Computed values

LiInRh4O8 [No. 216] by r²SCAN → second-order elastic constant C11 215 GPa, second-order elastic constant C12 141 GPa, second-order elastic constant C44 58.4 GPa
ordered Mg0.75Hg0.25Te [No. 215], free holes by HSE06+SOC → S at carrier concentration 1e+18 cm⁻³ and T = 900 K 672 μV K⁻¹, S at carrier concentration 1e+19 cm⁻³ and T = 900 K 474 μV K⁻¹, S at carrier concentration 1e+20 cm⁻³ and T = 900 K 281 μV K⁻¹, S at carrier concentration 1e+21 cm⁻³ and T = 900 K 118 μV K⁻¹